DFT (PBEsol) predicts that NbRu4Al3 [Pmmm] has a frequency of the lowest Γ-point optical mode (negative values denote imaginary frequencies) of 105.4 cm⁻¹, an electron-phonon coupling strength λ of 0.278 and a mean free path of electrons at room temperature of 9.247 nm.

r2SCAN meta-GGA predicts that Li3ClI2 [Imm2, orthorhombic] (-1.5% biaxial strain in the (001) plane) has a lattice constant a of 4.275 Å, a unit-cell edge length b of 12.87 Å, a lattice constant c of 6.122 Å, a volumetric mass density of 3.057 g/cm³, a ⟨dNN⟩ of 2.508 Å and a distance from lithium to the closest atom in its first coordination shell of 2.370 Å.

TM predicts that SrSnN [P4/nmm, tetragonal] has a mean atomic volume of 20.7 A^3/atom.

HSE06 hybrid DFT gives Al2Si2O7 [C2/m] a theoretical direct band gap of 7.301 eV.

MS1 predicts that MgTiRhIn [F-43m, cubic] (on the lattice of MgTiRhAl) has a theoretical VBM–CBM gap of 0.71 eV.

HSE06 hybrid DFT predicts that Sc3Au2Pt [P4/mmm, tetragonal] (remark: doubtful: it includes the strain energy of another functional's geometry) has a ΔEf of -1.03 eV atom⁻¹.

DFT (PBEsol) predicts that K2NiF4-type C2S (+2% biaxial strain in the (100) plane, other dimensions held) has a frequency of the lowest Γ-point optical mode (negative values denote imaginary frequencies) of 175.3 cm⁻¹, an average electronic part of the relative permittivity of 3.801 and a long-wavelength index of refraction (isotropic average) of 1.950. Experiment gives unstrained Ca2SiO4 (larnite) a refractive index of 1.715 (at 589 nm, single tabulated value).

HSE06 hybrid DFT gives La2Mn2O3Te2 [I4/mmm, tetragonal] (on the lattice of La2Mn2O3Se2) a ⟨dNN⟩ of 2.372 Å and an average of the 4 shortest interatomic distances from the Te site of 2.871 Å.